Calculated properties

Tl(SO4)F [C2/c]
functional: r2SCAN+rVV10
B0: 35 GPa

LiB32P32 [P-43m, no. 215]
functional: r2SCAN+rVV10
B0: 170 GPa

Ca2Y2HfCO2N2 [I4/mmm, no. 139]
functional: r2SCAN meta-GGA
B0: 154 GPa

SrAl2C2 [I4/mmm, no. 139]
functional: r2SCAN meta-GGA
B0: 97 GPa

La2NS [R-3m]
functional: GGA-PBEsol
B0: 108 GPa

Al23O7 [P3m1]
functional: GGA-PBEsol
B0: 106 GPa

Ca8Mg5Fe2Si16O48 [C2]
functional: r2SCAN+U
B0: 111 GPa

Nb3Pd7Te2 [Immm]
functional: r2SCAN meta-GGA
B0: 46 GPa

CsSc8Al2N3Te2 [P4/mmm, no. 123]
functional: r2SCAN meta-GGA
B0: 59 GPa

ThRu3 [Cmcm, no. 63]
functional: r2SCAN meta-GGA
B0: 152 GPa

Sr2TeSe [R-3m, no. 166]
functional: r2SCAN meta-GGA
B0: 39 GPa

CoSc9Ga2Ta3Nb9O48 [P2, no. 3]
functional: r2SCAN meta-GGA
B0: 191 GPa

In2TeO6 [P321, no. 150]
functional: r2SCAN+rVV10
B0: 170 GPa

BaFe3Si3 [P63/m]
functional: r2SCAN meta-GGA
B0: 42 GPa

Y2GaRhW2O12 [P21, no. 4]
functional: r2SCAN meta-GGA
B0: 183 GPa

NiRu3Os6Cu6Zn2H2 [P3m1, no. 156]
functional: r2SCAN meta-GGA
B0: 234 GPa

CsSc3Sb2Te2 [R-3m]
functional: r2SCAN+rVV10
B0: 48 GPa

Hf10Nb6C15 [Im-3m, no. 229]
functional: r2SCAN meta-GGA
B0: 257 GPa

Mg2Ni2Ta2O9 [Pbcn, no. 60]
functional: r2SCAN+U
B0: 167 GPa

BaTa36Re10P4 [P4/mmm, no. 123]
functional: r2SCAN+rVV10
B0: 189 GPa

ZrP2 [C2/m, no. 12]
functional: r2SCAN meta-GGA
B0: 100 GPa

Rb2TiF6 [P-3m1, no. 164]
functional: r2SCAN+U+rVV10
B0: 35 GPa

Ce2AsO2 [P63/mmc, no. 194]
functional: r2SCAN meta-GGA
B0: 112 GPa

Ti2VN3 [P63/mmc]
functional: r2SCAN meta-GGA
B0: 264 GPa